## β-gallia, lithium-fluorine pair (LiGa–FO), lowest formation energy configuration for each q
DD-r²SCAN results
remark: the supercell may bias an open shell's anisotropy; not checked against measurements
dΔE_f/dε for (001) in-plane biaxial strain (positive in tension), q = +1, εF = 0 at the VBM: -83 meV/%
strain derivative of the defect formation energy under uniaxial tension along [100], charge state +1, Fermi level at the VBM: -58 meV/%